Relaxed structures from a DFT study of Cr at the Σ5 (210)[001] symmetric tilt grain boundary in bcc Mo

They can include metastable forms and reference structures, such as a clean host or a free molecule. Learned potentials proposed many of the starting structures, and made any amorphous part.

A periodic cell (CrMo145), relaxed in r2SCAN with the first 21 atoms held:
146
Lattice="12.6031 0 0 0 7.0453 0 0 0 26.1918" pbc="T T T"
Mo 9.452 1.679 0
Mo 4.401 1.765 0.131
Mo 6.965 1.769 0.29
Mo 2.405 4.184 1.033
Mo 5.536 4.225 1.046
Mo 8.645 4.182 1.039
Mo 11.814 4.15 1.012
Mo 0.781 6.439 1.406
Mo 10.29 6.401 1.434
Mo 7.126 6.347 1.508
Mo 3.927 6.376 1.476
Mo 11.779 6.347 24.684
Mo 2.375 6.376 24.716
Mo 5.52 6.439 24.786
Mo 8.614 6.401 24.758
Mo 0.765 4.225 25.146
Mo 3.897 4.184 25.158
Mo 7.091 4.15 25.18
Mo 10.26 4.182 25.152
Mo 11.94 1.769 25.902
Mo 1.901 1.765 26.061
Mo 11.82 1.418 2.281
Mo 2.43 1.406 2.372
Mo 5.535 1.385 2.487
Mo 8.664 1.391 2.457
Mo 0.815 3.523 3.032
Mo 10.244 3.524 3.047
Mo 3.979 3.532 3.072
Mo 7.098 3.526 3.094
Mo 2.382 5.659 3.704
Mo 5.534 5.652 3.749
Mo 8.686 5.651 3.733
Mo 11.838 5.663 3.67
Mo 0.804 0.688 4.409
Mo 10.268 0.685 4.433
Mo 3.951 0.691 4.454
Mo 7.109 0.69 4.472
Mo 2.38 2.825 5.143
Mo 11.833 2.825 5.12
Mo 5.532 2.831 5.203
Mo 8.683 2.826 5.182
Mo 0.807 4.928 5.822
Mo 10.26 4.927 5.835
Mo 3.958 4.934 5.853
Mo 7.11 4.936 5.872
Mo 2.382 7.037 6.543
Mo 11.832 7.037 6.522
Mo 5.533 7.039 6.594
Mo 8.687 7.036 6.579
Mo 0.804 2.092 7.242
Mo 3.954 2.1 7.277
Mo 7.107 2.101 7.292
Mo 10.259 2.096 7.264
Mo 2.383 4.202 7.932
Mo 11.834 4.203 7.917
Mo 5.535 4.208 7.992
Mo 8.687 4.205 7.974
Mo 0.804 6.338 8.647
Mo 3.966 6.343 8.68
Mo 7.109 6.343 8.708
Mo 10.253 6.34 8.665
Mo 2.379 1.372 9.386
Mo 5.533 1.371 9.437
Mo 8.683 1.374 9.417
Mo 11.832 1.374 9.372
Mo 0.796 3.499 10.014
Mo 10.279 3.503 10.04
Mo 3.934 3.506 10.054
Mo 7.109 3.513 10.072
Mo 2.348 5.636 10.665
Mo 11.86 5.644 10.661
Mo 5.503 5.622 10.818
Mo 8.746 5.629 10.768
Mo 0.809 0.658 11.644
Mo 10.22 0.658 11.639
Mo 3.986 0.643 11.663
Mo 7.088 0.598 11.704
Mo 11.853 2.832 12.054
Mo 2.336 2.856 12.056
Mo 5.504 2.888 12.082
Mo 8.697 2.874 12.072
Cr 0.742 5.216 12.764
Mo 10.917 5.3 13.04
Mo 3.118 5.35 13.09
Mo 8.336 5.28 13.279
Mo 5.681 5.282 13.361
Mo 7.073 2.828 14.138
Mo 3.961 2.868 14.128
Mo 10.192 2.863 14.127
Mo 0.782 2.972 14.086
Mo 11.829 0.634 14.481
Mo 2.314 0.65 14.499
Mo 5.474 0.699 14.592
Mo 8.672 0.681 14.576
Mo 0.757 5.646 15.256
Mo 3.941 5.659 15.529
Mo 10.178 5.652 15.489
Mo 7.069 5.667 15.57
Mo 2.354 3.54 16.12
Mo 11.784 3.537 16.113
Mo 5.505 3.526 16.176
Mo 8.625 3.523 16.165
Mo 0.764 1.386 16.725
Mo 3.915 1.399 16.808
Mo 7.066 1.399 16.836
Mo 10.218 1.393 16.792
Mo 2.333 6.368 17.496
Mo 8.646 6.357 17.541
Mo 11.8 6.366 17.483
Mo 5.491 6.358 17.553
Mo 0.768 4.235 18.175
Mo 10.221 4.224 18.232
Mo 3.917 4.225 18.255
Mo 7.068 4.217 18.29
Mo 2.34 2.124 18.904
Mo 8.642 2.111 18.942
Mo 11.795 2.121 18.896
Mo 5.489 2.112 18.952
Mo 0.769 0.011 19.588
Mo 3.914 0.01 19.646
Mo 10.22 0.008 19.625
Mo 7.066 0.006 19.679
Mo 2.342 4.951 20.333
Mo 11.798 4.95 20.318
Mo 5.492 4.942 20.375
Mo 8.646 4.943 20.363
Mo 0.766 2.845 20.981
Mo 3.913 2.839 21.043
Mo 10.219 2.839 21.015
Mo 7.065 2.836 21.079
Mo 2.346 0.704 21.734
Mo 11.796 0.702 21.717
Mo 5.493 0.699 21.784
Mo 8.635 0.697 21.767
Mo 0.77 5.661 22.44
Mo 3.918 5.668 22.485
Mo 7.066 5.671 22.527
Mo 10.22 5.661 22.464
Mo 2.325 3.541 23.115
Mo 8.662 3.532 23.146
Mo 11.812 3.533 23.096
Mo 5.487 3.53 23.16
Mo 0.766 1.391 23.703
Mo 10.24 1.399 23.736
Mo 3.867 1.41 23.817
Mo 7.078 1.423 23.915

A periodic cell (CrMo145), relaxed in r2SCAN with the first 21 atoms held:
146
Lattice="12.6031 0 0 0 7.0453 0 0 0 26.1918" pbc="T T T"
Mo 9.452 1.679 0
Mo 4.401 1.765 0.131
Mo 6.965 1.769 0.29
Mo 2.405 4.184 1.033
Mo 5.536 4.225 1.046
Mo 8.645 4.182 1.039
Mo 11.814 4.15 1.012
Mo 0.781 6.439 1.406
Mo 10.29 6.401 1.434
Mo 7.126 6.347 1.508
Mo 3.927 6.376 1.476
Mo 11.779 6.347 24.684
Mo 2.375 6.376 24.716
Mo 5.52 6.439 24.786
Mo 8.614 6.401 24.758
Mo 0.765 4.225 25.146
Mo 3.897 4.184 25.158
Mo 7.091 4.15 25.18
Mo 10.26 4.182 25.152
Mo 11.94 1.769 25.902
Mo 1.901 1.765 26.061
Mo 11.82 1.418 2.28
Mo 2.427 1.407 2.375
Mo 5.528 1.386 2.486
Mo 8.661 1.391 2.454
Mo 0.813 3.526 3.036
Mo 10.242 3.523 3.045
Mo 3.973 3.535 3.077
Mo 7.092 3.524 3.09
Mo 8.681 5.649 3.723
Mo 2.376 5.663 3.712
Mo 5.524 5.653 3.749
Mo 11.835 5.663 3.671
Mo 0.8 0.69 4.416
Mo 10.265 0.683 4.426
Mo 3.943 0.693 4.457
Mo 7.102 0.69 4.468
Mo 11.829 2.824 5.12
Mo 2.373 2.828 5.157
Mo 5.52 2.832 5.202
Mo 8.676 2.826 5.17
Mo 0.801 4.928 5.828
Mo 10.255 4.928 5.83
Mo 3.944 4.938 5.861
Mo 7.097 4.936 5.864
Mo 11.833 7.037 6.524
Mo 2.369 7.038 6.564
Mo 5.514 7.04 6.593
Mo 8.675 7.037 6.557
Mo 0.796 2.097 7.257
Mo 3.94 2.103 7.285
Mo 7.094 2.1 7.284
Mo 10.252 2.091 7.25
Mo 8.673 4.204 7.942
Mo 11.828 4.2 7.918
Mo 2.369 4.206 7.965
Mo 5.519 4.209 7.989
Mo 0.801 6.34 8.661
Mo 3.941 6.343 8.703
Mo 7.083 6.346 8.685
Mo 10.247 6.338 8.653
Mo 2.366 1.371 9.411
Mo 5.512 1.375 9.434
Mo 8.669 1.375 9.393
Mo 11.821 1.372 9.375
Mo 0.767 3.501 10.036
Mo 10.245 3.5 10.018
Mo 3.936 3.513 10.066
Mo 7.111 3.509 10.057
Mo 8.701 5.641 10.671
Mo 11.792 5.639 10.657
Mo 2.309 5.626 10.775
Mo 5.559 5.628 10.805
Mo 0.823 0.658 11.642
Mo 3.943 0.597 11.698
Mo 7.055 0.651 11.664
Mo 10.242 0.658 11.651
Mo 8.7 2.847 12.06
Mo 11.786 2.845 12.057
Mo 2.342 2.879 12.068
Mo 5.533 2.888 12.081
Cr 10.266 5.22 12.768
Mo 0.071 5.335 13.053
Mo 7.872 5.332 13.081
Mo 2.643 5.28 13.298
Mo 5.305 5.287 13.341
Mo 3.944 2.831 14.136
Mo 0.825 2.872 14.12
Mo 7.056 2.867 14.132
Mo 10.238 2.975 14.089
Mo 8.697 0.649 14.503
Mo 11.78 0.642 14.483
Mo 2.336 0.689 14.57
Mo 5.538 0.696 14.59
Mo 10.243 5.646 15.26
Mo 0.823 5.657 15.498
Mo 7.064 5.658 15.522
Mo 3.94 5.67 15.566
Mo 8.65 3.538 16.127
Mo 11.822 3.54 16.113
Mo 2.378 3.527 16.16
Mo 5.497 3.527 16.174
Mo 10.234 1.386 16.732
Mo 0.781 1.399 16.785
Mo 3.937 1.402 16.829
Mo 7.089 1.397 16.812
Mo 2.358 6.362 17.534
Mo 8.668 6.366 17.504
Mo 11.802 6.369 17.486
Mo 5.516 6.359 17.551
Mo 0.781 4.226 18.228
Mo 10.234 4.236 18.182
Mo 3.94 4.22 18.279
Mo 7.09 4.224 18.261
Mo 2.357 2.114 18.932
Mo 8.658 2.122 18.915
Mo 11.802 2.124 18.895
Mo 5.514 2.113 18.951
Mo 0.774 0.011 19.616
Mo 10.225 0.01 19.597
Mo 3.939 0.007 19.662
Mo 7.089 0.011 19.661
Mo 8.658 4.947 20.345
Mo 11.8 4.952 20.319
Mo 2.355 4.949 20.351
Mo 5.513 4.943 20.375
Mo 0.771 2.842 20.999
Mo 10.224 2.845 20.997
Mo 3.93 2.838 21.056
Mo 7.082 2.838 21.065
Mo 2.358 0.7 21.749
Mo 11.798 0.703 21.718
Mo 5.509 0.7 21.784
Mo 8.646 0.701 21.752
Mo 0.775 5.659 22.448
Mo 3.932 5.666 22.496
Mo 7.08 5.675 22.516
Mo 10.225 5.663 22.456
Mo 2.331 3.537 23.125
Mo 8.668 3.536 23.136
Mo 11.813 3.534 23.096
Mo 5.497 3.531 23.16
Mo 0.768 1.39 23.707
Mo 10.241 1.401 23.732
Mo 3.876 1.409 23.822
Mo 7.089 1.425 23.911

A periodic cell (CrMo145), relaxed in r2SCAN with the first 21 atoms held:
146
Lattice="12.6031 0 0 0 7.0453 0 0 0 26.1918" pbc="T T T"
Mo 9.452 1.679 0
Mo 4.401 1.765 0.131
Mo 6.965 1.769 0.29
Mo 2.405 4.184 1.033
Mo 5.536 4.225 1.046
Mo 8.645 4.182 1.039
Mo 11.814 4.15 1.012
Mo 0.781 6.439 1.406
Mo 10.29 6.401 1.434
Mo 7.126 6.347 1.508
Mo 3.927 6.376 1.476
Mo 11.779 6.347 24.684
Mo 2.375 6.376 24.716
Mo 5.52 6.439 24.786
Mo 8.614 6.401 24.758
Mo 0.765 4.225 25.146
Mo 3.897 4.184 25.158
Mo 7.091 4.15 25.18
Mo 10.26 4.182 25.152
Mo 11.94 1.769 25.902
Mo 1.901 1.765 26.061
Mo 11.82 1.42 2.279
Mo 2.429 1.409 2.373
Mo 5.532 1.387 2.485
Mo 8.663 1.393 2.455
Mo 0.814 3.527 3.033
Mo 10.244 3.526 3.047
Mo 3.977 3.535 3.074
Mo 7.096 3.528 3.093
Mo 2.381 5.664 3.705
Mo 5.531 5.656 3.748
Mo 8.685 5.653 3.728
Mo 11.837 5.665 3.667
Mo 0.802 0.693 4.41
Mo 10.267 0.689 4.429
Mo 3.949 0.696 4.454
Mo 7.107 0.695 4.472
Mo 2.377 2.831 5.146
Mo 11.832 2.829 5.118
Mo 5.528 2.837 5.202
Mo 8.681 2.83 5.176
Mo 0.804 4.934 5.823
Mo 10.258 4.933 5.833
Mo 3.953 4.942 5.854
Mo 7.106 4.942 5.867
Mo 2.376 7.045 6.545
Mo 11.832 7.041 6.52
Mo 5.527 0 6.594
Mo 8.684 7.043 6.566
Mo 0.801 2.1 7.247
Mo 3.948 2.11 7.278
Mo 7.104 2.11 7.289
Mo 10.256 2.099 7.26
Mo 2.374 4.214 7.937
Mo 11.832 4.211 7.917
Mo 5.529 4.215 7.994
Mo 8.686 4.215 7.957
Mo 0.781 6.342 8.662
Mo 10.272 6.342 8.675
Mo 3.954 6.354 8.681
Mo 7.103 6.354 8.693
Mo 2.372 1.387 9.379
Mo 5.526 1.377 9.44
Mo 8.68 1.385 9.394
Mo 11.827 1.37 9.376
Mo 0.763 3.539 10.018
Mo 10.287 3.537 10.031
Mo 3.93 3.52 10.057
Mo 7.115 3.522 10.068
Cr 11.83 5.645 10.57
Mo 2.329 5.65 10.659
Mo 8.737 5.647 10.692
Mo 5.524 5.626 10.832
Mo 0.796 0.673 11.592
Mo 10.249 0.658 11.609
Mo 3.972 0.631 11.67
Mo 7.076 0.62 11.684
Mo 11.826 2.84 12.045
Mo 2.326 2.867 12.047
Mo 5.514 2.894 12.08
Mo 8.714 2.861 12.055
Mo 0.54 5.299 12.775
Mo 10.602 5.289 12.84
Mo 3.034 5.337 13.13
Mo 8.105 5.301 13.175
Mo 5.555 5.273 13.39
Mo 3.955 2.85 14.127
Mo 7.065 2.833 14.131
Mo 0.802 2.91 14.1
Mo 10.209 2.887 14.113
Mo 11.813 0.598 14.478
Mo 2.313 0.661 14.527
Mo 8.688 0.669 14.549
Mo 5.495 0.703 14.599
Mo 0.8 5.637 15.37
Mo 10.185 5.64 15.409
Mo 3.938 5.661 15.549
Mo 7.07 5.662 15.561
Mo 2.366 3.525 16.132
Mo 8.631 3.519 16.148
Mo 11.798 3.526 16.112
Mo 5.504 3.521 16.179
Mo 0.77 1.387 16.753
Mo 3.923 1.395 16.817
Mo 7.075 1.393 16.828
Mo 10.223 1.385 16.774
Mo 2.336 6.359 17.511
Mo 8.66 6.353 17.526
Mo 11.8 6.356 17.48
Mo 5.5 6.354 17.557
Mo 0.773 4.221 18.2
Mo 10.225 4.219 18.214
Mo 3.925 4.218 18.265
Mo 7.077 4.214 18.281
Mo 2.346 2.114 18.914
Mo 8.648 2.108 18.93
Mo 11.797 2.114 18.896
Mo 5.499 2.107 18.954
Mo 0.769 0.005 19.598
Mo 10.222 0.003 19.615
Mo 3.921 0.004 19.655
Mo 7.076 0.003 19.674
Mo 2.346 4.945 20.34
Mo 11.798 4.945 20.318
Mo 5.5 4.938 20.375
Mo 8.651 4.939 20.356
Mo 0.768 2.838 20.99
Mo 10.221 2.836 21.009
Mo 3.919 2.835 21.05
Mo 7.071 2.833 21.076
Mo 2.35 0.698 21.74
Mo 11.797 0.698 21.718
Mo 5.499 0.695 21.785
Mo 8.639 0.695 21.761
Mo 0.771 5.657 22.443
Mo 3.923 5.664 22.491
Mo 7.071 5.67 22.524
Mo 10.222 5.659 22.461
Mo 2.327 3.536 23.119
Mo 8.664 3.531 23.142
Mo 11.812 3.531 23.096
Mo 5.491 3.528 23.16
Mo 0.766 1.388 23.706
Mo 10.24 1.397 23.735
Mo 3.87 1.408 23.819
Mo 7.082 1.423 23.915

A periodic cell (CrMo145), relaxed in r2SCAN with the first 21 atoms held:
146
Lattice="12.6031 0 0 0 7.0453 0 0 0 26.1918" pbc="T T T"
Mo 9.452 1.679 0
Mo 4.401 1.765 0.131
Mo 6.965 1.769 0.29
Mo 2.405 4.184 1.033
Mo 5.536 4.225 1.046
Mo 8.645 4.182 1.039
Mo 11.814 4.15 1.012
Mo 0.781 6.439 1.406
Mo 10.29 6.401 1.434
Mo 7.126 6.347 1.508
Mo 3.927 6.376 1.476
Mo 11.779 6.347 24.684
Mo 2.375 6.376 24.716
Mo 5.52 6.439 24.786
Mo 8.614 6.401 24.758
Mo 0.765 4.225 25.146
Mo 3.897 4.184 25.158
Mo 7.091 4.15 25.18
Mo 10.26 4.182 25.152
Mo 11.94 1.769 25.902
Mo 1.901 1.765 26.061
Mo 11.822 1.422 2.28
Mo 2.432 1.41 2.372
Mo 5.535 1.389 2.487
Mo 8.666 1.395 2.454
Mo 0.817 3.528 3.033
Mo 10.246 3.529 3.047
Mo 3.98 3.538 3.075
Mo 7.099 3.53 3.094
Mo 2.385 5.666 3.702
Mo 5.536 5.658 3.748
Mo 8.688 5.657 3.73
Mo 11.841 5.668 3.667
Mo 0.807 0.696 4.409
Mo 10.271 0.693 4.43
Mo 3.954 0.7 4.454
Mo 7.111 0.698 4.473
Mo 2.384 2.835 5.144
Mo 11.837 2.833 5.117
Mo 5.534 2.84 5.203
Mo 8.686 2.834 5.179
Mo 0.812 4.939 5.821
Mo 10.264 4.937 5.832
Mo 3.962 4.947 5.857
Mo 7.112 4.946 5.869
Mo 2.387 0.003 6.544
Mo 11.839 0.001 6.517
Mo 5.536 0.006 6.591
Mo 8.691 0.001 6.573
Mo 0.81 2.105 7.243
Mo 3.958 2.112 7.283
Mo 7.109 2.117 7.292
Mo 10.263 2.106 7.259
Mo 2.387 4.22 7.937
Mo 11.844 4.215 7.91
Mo 5.535 4.225 7.989
Mo 8.691 4.217 7.969
Mo 0.832 6.347 8.655
Mo 3.951 6.356 8.703
Mo 7.11 6.36 8.697
Mo 10.262 6.353 8.658
Mo 2.387 1.378 9.394
Mo 5.535 1.395 9.429
Mo 8.688 1.388 9.409
Mo 11.841 1.39 9.355
Mo 0.816 3.541 10.012
Mo 10.287 3.514 10.034
Mo 7.109 3.533 10.074
Mo 3.919 3.557 10.06
Cr 2.362 5.648 10.586
Mo 11.864 5.663 10.625
Mo 5.496 5.646 10.782
Mo 8.748 5.642 10.751
Mo 0.871 0.67 11.578
Mo 3.989 0.653 11.649
Mo 10.243 0.662 11.631
Mo 7.093 0.611 11.69
Mo 11.854 2.814 12.04
Mo 2.346 2.886 12.053
Mo 5.494 2.914 12.075
Mo 8.706 2.868 12.063
Mo 0.776 5.272 12.746
Mo 3.256 5.396 12.939
Mo 10.818 5.264 13.006
Mo 5.732 5.299 13.34
Mo 8.311 5.274 13.264
Mo 7.072 2.825 14.131
Mo 10.196 2.846 14.128
Mo 0.772 2.897 14.096
Mo 3.953 2.884 14.122
Mo 2.317 0.625 14.5
Mo 11.827 0.611 14.497
Mo 5.465 0.703 14.574
Mo 8.667 0.676 14.572
Mo 0.76 5.618 15.333
Mo 10.176 5.64 15.479
Mo 3.933 5.652 15.489
Mo 7.069 5.66 15.575
Mo 2.349 3.518 16.122
Mo 11.779 3.516 16.12
Mo 5.502 3.522 16.166
Mo 8.622 3.511 16.164
Mo 0.759 1.372 16.741
Mo 3.912 1.39 16.802
Mo 7.062 1.391 16.83
Mo 10.215 1.379 16.796
Mo 8.643 6.349 17.542
Mo 11.798 6.349 17.491
Mo 2.334 6.353 17.495
Mo 5.482 6.35 17.541
Mo 0.766 4.214 18.192
Mo 3.915 4.217 18.246
Mo 10.217 4.212 18.233
Mo 7.064 4.208 18.287
Mo 2.34 2.111 18.907
Mo 5.487 2.104 18.945
Mo 8.638 2.103 18.941
Mo 11.792 2.107 18.902
Mo 0.768 -0.001 19.593
Mo 3.913 0.001 19.644
Mo 10.216 7.043 19.629
Mo 7.062 7.044 19.675
Mo 2.342 4.942 20.334
Mo 11.795 4.941 20.322
Mo 5.49 4.935 20.369
Mo 8.643 4.935 20.362
Mo 0.765 2.835 20.986
Mo 3.913 2.833 21.042
Mo 10.216 2.832 21.017
Mo 7.063 2.83 21.078
Mo 2.346 0.697 21.736
Mo 11.794 0.694 21.72
Mo 5.491 0.694 21.781
Mo 8.632 0.69 21.766
Mo 0.769 5.655 22.441
Mo 3.917 5.663 22.485
Mo 7.065 5.667 22.525
Mo 10.218 5.655 22.466
Mo 2.325 3.536 23.117
Mo 8.661 3.528 23.146
Mo 11.81 3.528 23.098
Mo 5.486 3.527 23.159
Mo 0.766 1.386 23.706
Mo 10.238 1.396 23.737
Mo 3.868 1.407 23.817
Mo 7.077 1.421 23.915

A periodic cell (CrMo145), relaxed in r2SCAN with the first 21 atoms held:
146
Lattice="12.6031 0 0 0 7.0453 0 0 0 26.1918" pbc="T T T"
Mo 9.452 1.679 0
Mo 4.401 1.765 0.131
Mo 6.965 1.769 0.29
Mo 2.405 4.184 1.033
Mo 5.536 4.225 1.046
Mo 8.645 4.182 1.039
Mo 11.814 4.15 1.012
Mo 0.781 6.439 1.406
Mo 10.29 6.401 1.434
Mo 7.126 6.347 1.508
Mo 3.927 6.376 1.476
Mo 11.779 6.347 24.684
Mo 2.375 6.376 24.716
Mo 5.52 6.439 24.786
Mo 8.614 6.401 24.758
Mo 0.765 4.225 25.146
Mo 3.897 4.184 25.158
Mo 7.091 4.15 25.18
Mo 10.26 4.182 25.152
Mo 11.94 1.769 25.902
Mo 1.901 1.765 26.061
Mo 11.823 1.421 2.28
Mo 2.433 1.41 2.373
Mo 5.537 1.389 2.487
Mo 8.666 1.394 2.457
Mo 0.817 3.528 3.033
Mo 10.246 3.528 3.048
Mo 3.981 3.537 3.074
Mo 7.101 3.53 3.094
Mo 2.386 5.665 3.704
Mo 5.538 5.657 3.748
Mo 8.69 5.655 3.732
Mo 11.842 5.668 3.669
Mo 0.808 0.695 4.409
Mo 10.272 0.692 4.432
Mo 3.956 0.698 4.453
Mo 7.113 0.697 4.474
Mo 2.385 2.834 5.144
Mo 11.838 2.832 5.119
Mo 5.537 2.839 5.203
Mo 8.688 2.832 5.182
Mo 0.812 4.937 5.821
Mo 10.265 4.935 5.835
Mo 3.964 4.944 5.854
Mo 7.115 4.944 5.871
Mo 2.388 0.003 6.541
Mo 11.839 0.003 6.521
Mo 5.539 0.004 6.594
Mo 8.693 0 6.574
Mo 0.81 2.108 7.246
Mo 3.961 2.113 7.277
Mo 7.115 2.114 7.295
Mo 10.265 2.106 7.267
Mo 2.387 4.215 7.931
Mo 11.842 4.211 7.915
Mo 5.543 4.218 7.995
Mo 8.697 4.213 7.975
Mo 0.81 6.355 8.641
Mo 3.972 6.358 8.677
Mo 7.116 6.354 8.702
Mo 10.262 6.35 8.663
Mo 2.385 1.396 9.383
Mo 5.542 1.382 9.439
Mo 8.695 1.384 9.414
Mo 11.838 1.401 9.382
Mo 0.78 3.515 10.036
Mo 3.941 3.524 10.058
Mo 7.125 3.525 10.079
Mo 10.305 3.505 10.064
Mo 2.368 5.659 10.639
Mo 11.848 5.662 10.631
Mo 8.757 5.643 10.741
Mo 5.529 5.63 10.819
Mo 0.794 0.741 11.619
Mo 7.095 0.606 11.694
Mo 3.986 0.655 11.661
Mo 10.277 0.699 11.652
Cr 11.853 2.795 12.03
Mo 8.727 2.846 12.063
Mo 2.325 2.876 12.057
Mo 5.512 2.899 12.082
Mo 0.678 5.272 12.79
Mo 10.726 5.169 12.956
Mo 3.17 5.387 13.084
Mo 8.221 5.264 13.224
Mo 5.654 5.28 13.383
Mo 0.717 2.906 14.048
Mo 7.068 2.818 14.135
Mo 10.224 2.817 14.1
Mo 3.946 2.873 14.123
Mo 11.808 0.598 14.463
Mo 2.291 0.65 14.504
Mo 5.459 0.701 14.592
Mo 8.664 0.664 14.562
Mo 0.771 5.624 15.353
Mo 10.161 5.634 15.442
Mo 3.929 5.654 15.54
Mo 7.063 5.658 15.574
Mo 2.338 3.519 16.113
Mo 11.773 3.517 16.107
Mo 5.497 3.517 16.176
Mo 8.621 3.505 16.152
Mo 0.754 1.385 16.731
Mo 3.905 1.394 16.806
Mo 7.061 1.39 16.831
Mo 10.21 1.379 16.783
Mo 8.645 6.346 17.533
Mo 11.79 6.35 17.481
Mo 2.324 6.357 17.505
Mo 5.486 6.351 17.556
Mo 0.761 4.215 18.19
Mo 10.214 4.214 18.221
Mo 3.91 4.214 18.255
Mo 7.063 4.207 18.285
Mo 2.334 2.114 18.906
Mo 8.638 2.102 18.935
Mo 11.788 2.11 18.895
Mo 5.486 2.104 18.951
Mo 0.761 0.002 19.59
Mo 3.909 0.002 19.649
Mo 10.213 7.043 19.621
Mo 7.063 7.044 19.675
Mo 2.337 4.943 20.335
Mo 11.791 4.941 20.317
Mo 5.489 4.935 20.374
Mo 8.642 4.934 20.359
Mo 0.762 2.835 20.985
Mo 3.911 2.833 21.045
Mo 10.215 2.833 21.012
Mo 7.062 2.83 21.078
Mo 2.344 0.697 21.736
Mo 11.792 0.695 21.717
Mo 5.491 0.694 21.784
Mo 8.632 0.691 21.763
Mo 0.767 5.655 22.44
Mo 3.916 5.663 22.488
Mo 7.064 5.668 22.525
Mo 10.217 5.656 22.463
Mo 2.323 3.536 23.117
Mo 8.66 3.528 23.145
Mo 11.809 3.529 23.096
Mo 5.486 3.526 23.16
Mo 0.764 1.387 23.705
Mo 10.237 1.396 23.735
Mo 3.866 1.408 23.817
Mo 7.077 1.421 23.915

A periodic cell (CrMo145, net moment 0.5 μB), relaxed in r2SCAN with the first 21 atoms held:
146
Lattice="12.6031 0 0 0 7.0453 0 0 0 26.1918" pbc="T T T"
Mo 9.452 1.679 0
Mo 4.401 1.765 0.131
Mo 6.965 1.769 0.29
Mo 2.405 4.184 1.033
Mo 5.536 4.225 1.046
Mo 8.645 4.182 1.039
Mo 11.814 4.15 1.012
Mo 0.781 6.439 1.406
Mo 10.29 6.401 1.434
Mo 7.126 6.347 1.508
Mo 3.927 6.376 1.476
Mo 11.779 6.347 24.684
Mo 2.375 6.376 24.716
Mo 5.52 6.439 24.786
Mo 8.614 6.401 24.758
Mo 0.765 4.225 25.146
Mo 3.897 4.184 25.158
Mo 7.091 4.15 25.18
Mo 10.26 4.182 25.152
Mo 11.94 1.769 25.902
Mo 1.901 1.765 26.061
Mo 11.822 1.421 2.279
Mo 2.434 1.41 2.372
Mo 5.537 1.389 2.488
Mo 8.666 1.395 2.458
Mo 0.818 3.529 3.032
Mo 10.246 3.529 3.048
Mo 3.982 3.538 3.074
Mo 7.101 3.531 3.096
Mo 2.387 5.667 3.703
Mo 8.689 5.657 3.732
Mo 11.842 5.668 3.667
Mo 5.538 5.658 3.751
Mo 0.808 0.696 4.406
Mo 10.271 0.693 4.431
Mo 3.957 0.7 4.455
Mo 7.113 0.699 4.478
Mo 2.387 2.835 5.142
Mo 11.837 2.833 5.117
Mo 5.538 2.84 5.208
Mo 8.686 2.835 5.183
Mo 0.813 4.939 5.817
Mo 10.263 4.937 5.835
Mo 3.966 4.946 5.855
Mo 7.115 4.944 5.877
Mo 2.39 0.005 6.54
Mo 11.839 0.003 6.517
Mo 5.54 0.005 6.599
Mo 8.69 0.003 6.576
Mo 0.812 2.108 7.238
Mo 3.964 2.117 7.28
Mo 7.114 2.117 7.306
Mo 10.262 2.109 7.264
Mo 2.392 4.217 7.93
Mo 11.839 4.213 7.908
Mo 5.548 4.219 8.004
Mo 8.692 4.216 7.98
Mo 0.813 6.355 8.633
Mo 3.977 6.359 8.68
Mo 7.116 6.355 8.712
Mo 10.258 6.354 8.661
Mo 2.39 1.395 9.379
Mo 5.548 1.388 9.449
Mo 8.688 1.393 9.425
Mo 11.836 1.397 9.362
Mo 0.795 3.523 10.009
Mo 3.953 3.525 10.062
Mo 7.151 3.523 10.121
Mo 10.266 3.507 10.061
Mo 2.368 5.657 10.647
Mo 11.84 5.666 10.614
Mo 8.752 5.641 10.748
Mo 5.543 5.633 10.829
Mo 0.833 0.705 11.597
Mo 10.226 0.71 11.636
Mo 4.003 0.648 11.665
Mo 7.126 0.638 11.716
Cr 8.728 2.775 12.046
Mo 11.829 2.831 12.05
Mo 2.343 2.877 12.057
Mo 5.524 2.897 12.083
Mo 0.65 5.291 12.81
Mo 10.685 5.28 12.957
Mo 3.14 5.386 13.097
Mo 8.181 5.102 13.193
Mo 5.626 5.279 13.387
Mo 7.072 2.778 14.114
Mo 10.152 2.847 14.071
Mo 0.781 2.903 14.102
Mo 3.954 2.873 14.127
Mo 2.299 0.649 14.525
Mo 8.661 0.646 14.519
Mo 11.805 0.608 14.479
Mo 5.459 0.697 14.592
Mo 0.772 5.626 15.372
Mo 10.149 5.625 15.438
Mo 7.062 5.654 15.546
Mo 3.925 5.652 15.55
Mo 2.349 3.519 16.131
Mo 8.611 3.495 16.143
Mo 11.767 3.514 16.1
Mo 5.499 3.514 16.174
Mo 0.75 1.38 16.748
Mo 3.908 1.393 16.813
Mo 7.061 1.384 16.823
Mo 10.206 1.375 16.759
Mo 8.64 6.342 17.523
Mo 11.785 6.348 17.483
Mo 2.324 6.355 17.514
Mo 5.488 6.348 17.552
Mo 0.756 4.213 18.195
Mo 10.21 4.207 18.212
Mo 3.911 4.212 18.263
Mo 7.063 4.207 18.278
Mo 2.334 2.111 18.913
Mo 8.636 2.099 18.928
Mo 11.784 2.108 18.893
Mo 5.487 2.102 18.95
Mo 0.759 7.044 19.596
Mo 10.21 7.042 19.613
Mo 3.911 0 19.651
Mo 7.064 7.041 19.671
Mo 2.337 4.941 20.339
Mo 11.789 4.939 20.317
Mo 5.49 4.933 20.373
Mo 8.64 4.932 20.354
Mo 0.76 2.834 20.987
Mo 3.911 2.83 21.049
Mo 10.213 2.83 21.008
Mo 7.063 2.829 21.074
Mo 2.343 0.695 21.739
Mo 11.79 0.694 21.717
Mo 5.491 0.692 21.783
Mo 8.631 0.69 21.76
Mo 0.765 5.654 22.442
Mo 3.916 5.662 22.488
Mo 7.065 5.666 22.523
Mo 10.216 5.655 22.459
Mo 2.323 3.535 23.119
Mo 8.66 3.528 23.143
Mo 11.807 3.528 23.096
Mo 5.486 3.525 23.16
Mo 0.763 1.386 23.705
Mo 10.237 1.395 23.735
Mo 3.866 1.406 23.819
Mo 7.078 1.421 23.913
